a mean-field microkinetic model on optB88-vdW//rev-vdW-DF2 (worse than guessing on published processes) predicts that thermal ALD, film: CoSi2, starting surface: CoSi2(110), mixed Co/Si termination, pulse sequence: Co(CO)3(NO), SiH2I2 (doses: 10 Pa for 2 s then 100 Pa for 10 s, with 5 s purges) (remark: this model missed its lab check; the model has no sink for the precursor's carbon, so any that stays limits growth; some by-products' volatility is assumed; saturation is unsure, as dense layers rebuild the surface; no growth of CoSi2, with solid Si3N4 favoured; that may be false, as this functional puts deposition too far uphill; not yet steady) has a net areal density of Co atoms added per cycle at 400 °C of 0.024 atoms/nm² and a net areal density of Si atoms added per cycle at 400 °C of 0.047 atoms/nm².